glassy InGaZnO4, Ga atom (bonded to 4 O at 1.81 to 1.91 Å), pristine, quenched model 3 | LAK on r2SCAN geometries (remark: such values missed their lab check; a learned potential made the glass) | ⁷¹Ga C_Q 21.0 MHz
the reaction cyclo[CH2CH2CHCHCH]* → CpH* + H* on Si-terminated C49-TiSi2(021) (axes a < c < b) | r2SCAN+rVV10//rev-vdW-DF2 (remark: the same calculation in rev-vdW-DF2 missed its lab check) | forward barrier Ea,fwd, referenced to the adsorbed reactant 1.09 eV
a free-standing (101) film of 6 cation layers cut from anatase (I41/amd) TiO2, 2×1 cell, bare | r2SCAN+rVV10 (remark: not checked against measurements) | γ_surf (mean of both faces) 0.86 J m-2 | magnitude of the vacuum-level step across the film 0.01 eV
aqueous cleavage of the Ge-Ge bond of GeH2(GeH3)-GeH3 (a cluster model of germanium) by HF with acetic acid, 1 M pre-complexed etchant, +3 explicit H2O, direct reaction, no adduct formed | ωB97M-V/C-PCM//B3LYP-D4 (remark: this method missed its lab check; ωB97M-V's barriers for Ge and SiGe are far above those from measured etch rates) | free energy of activation ΔG_act (25 °C, max. rise from reactants or any prior minimum) 171.3 kJ/mol | log10(k_Eyring/s⁻¹) per bond at 25 °C with 1 mol/L pre-associated etchant -17.2
decomposition of adsorbed SiCl3N(C(CH3)(NCH3))(CH3) to adsorbed Me-amd and SiCl3 on Ni-terminated δ-phase Ni2Si(100) (lattice parameters b < a < c), Me-amd: N,N'-dimethylacetamidinate | rev-vdW-DF2 (remark: this method missed its lab check; a lower, chelated state may have been missed; DFT didn't follow the whole path; further bonds break past the saddle) | forward barrier Ea,fwd, referenced to the adsorbed reactant 0.34 eV
gaseous CFClBrI⁺, doublet, cation of: bromochlorofluoroiodomethane | ωB97X-D3(BJ) | stockholder (Hirshfeld) charge on C 0.09 e | stockholder (Hirshfeld) charge on F -0.01 e | stockholder (Hirshfeld) charge on Cl 0.13 e | stockholder (Hirshfeld) charge on Br 0.28 e | stockholder (Hirshfeld) charge on I 0.52 e | Hirshfeld atomic spin population of carbon 0.02
O_Si defect in the topmost plane of the Si-terminated (011) surface of PtSi, c > a > b cell setting, O does not stay on the site when relaxed | rev-vdW-DF2 (remark: a host atom moved far off its site; metastable, as the impurity lies lower away from the site) | perpendicular height of oxygen measured from the outermost atoms of the clean surface 0.65 Å | O off-centering distance 1.52 Å | nearest-neighbor O–Si distance 1.61 Å | atoms-in-molecules (AIM) charge of oxygen -1.23 e | maximum relaxation distance of any host atom 1.42 Å
Zn substituting for Si at the (110) twin boundary in MnP-type NiSi, 2.94 solute atoms per nm² | r2SCAN | smallest distance between an zinc atom and any nickel atom 2.40 Å | smallest distance between an zinc atom and any silicon atom 2.49 Å | net Bader charge of the Zn solute atom 0.33 e | extra boundary-normal displacement of the grains compared with the clean boundary (positive = expansion) -0.02 Å
dissociative attachment process e + BCl(OH2) → Cl⁻ + B(OH2) in the gas phase | r2SCAN-D4//ωB97X-D3(BJ) (remark: not checked against measurements) | minimum energy thermochemically required for the reaction at 0 K 1.43 eV
cubic Cu [No. 225], H interstitial at the (111) CTB | r2SCAN (remark: not checked against measurements) | E_seg at the most favorable fault site, negative for attraction to the fault -0.026 eV
rhombohedral Sb2Te3 [No. 166], C(Sb) | HSE06 | dNN(C–Te) at q = +1 2.06 Å | displacement of C from the lattice site in charge state +1 1.39 Å | dNN(C–Te) at q = 0 2.08 Å | displacement of C from the lattice site in charge state 0 1.39 Å | dNN(C–Te) at q = -1 2.08 Å | displacement of C from the lattice site in charge state -1 1.51 Å
SiO2 (amorphous, dried, strained and exposed Si, free OH: 1.4/nm²), Cl atom (bonded to Si of the surface) of reacted BCl3 (split into BCl2 (on O) and Cl (on Si)), coverage 0.69 × 10¹⁴ cm⁻² | r2SCAN+rVV10 (remark: one small patch, and a learned potential made the glass; the surface is metastable, as it has a lower form; other products may be lower) | length of the Cl-Si bond to the substrate 2.03 Å | height above the topmost non-hydrogen atom of the adsorbate-free surface 0.3 Å